{"formula": "low-density a-InGaZnO4 (ρ = 5.53 g/cm³)", "case": "Ga atom (bonded to 4 O; 2.44 Å from the defect) at interstitial H (charge -1; as a hydroxyl; nearest metals Zn at 2.4 Å, Ga at 2.4 Å, Ga at 2.5 Å, Ga at 2.6 Å and In at 2.7 Å)", "xc": "LAK on r2SCAN geometries", "remark": "such values missed their lab check; a learned potential made the glass; metals trap two of the electrons, and in HSE06 such forms are almost never as stable as charge +1; includes a lasting rearrangement of the glass", "quadrupole coupling C_Q of ⁷¹Ga [MHz]": 13.9}